| formula | symmetry | theory | result |
|---|---|---|---|
| GeC2N4 | Pn-3m | DFT (PBE) | highest zone-center phonon frequency of the computed cell 2432 cm^-1 |
| Ba₃NP | Pm-3m | vdW-DF-cx | highest zone-center phonon frequency of the computed cell 396.9 cm^-1 |
| Si₄GeC₃ | P-43m | DFT (PBEsol) | highest zone-center phonon frequency of the computed cell 649.9 cm^-1; ΔH_mix relative to SiGe (F-43m) and SiC (F-43m) 389.2 meV per atom |
| K₄TaNb₃S₁₂ | R3m | PET-MAD-S 1.6 (machine-learned potential) | highest zone-center phonon frequency of the computed cell 478.0 cm^-1 |
| Y₃InN₄ | Pm-3m | PET-OMat-S (machine-learned potential) | highest zone-center phonon frequency of the computed cell 419.9 cm^-1; ΔH_mix relative to YN (Fm-3m) and InN (Fm-3m) 25.64 meV per atom |
| Hf₂MoWO₁₀ | Cm | SevenNet-l3i5 (machine-learned potential) | highest zone-center phonon frequency of the computed cell 904.1 cm^-1; ΔH_mix relative to HfMoO₅ (Pm) and HfWO₅ (Pm) 1.197 meV per atom |
| Mg₃Al | P6₃/mmc | DFT (r2SCAN) | highest zone-center phonon frequency of the computed cell 290.9 cm^-1 |
| BaSr₃Zr₄O₁₂ | Im-3m | SevenNet-0+D3(BJ) (machine-learned potential) | highest zone-center phonon frequency of the computed cell 818.4 cm^-1 |